At the r²SCAN level, Cu3Er2RbS5(130) [No. 63] (top layer Cu, then Rb, from the bulk band edges) (remark: 4f levels left out) shows an IP of 4.26 eV. According to r²SCAN, a random mixed crystal of Ti0.25Ru0.75O2 [No. 136] has a ΔH_f of -1.70 eV atom⁻¹.